First-principles data

According to r²SCAN, S<sub>i</sub> in V<sub>3</sub>N<sub>2</sub> [R-3c, #167] has a net cell magnetic moment change ΔM for one added S atom of 1.25 Bohr magnetons.

According to r²SCAN, S<sub>i</sub> in HfZrN<sub>2</sub> [R-3m, #166] has a net cell magnetic moment change ΔM for one added S atom of 0.00 Bohr magnetons.

At the r²SCAN level, S<sub>i</sub> in Hf<sub>4</sub>CN<sub>3</sub> [R-3m, #166] shows a net cell magnetic moment change ΔM for one added S atom of 0.00 Bohr magnetons.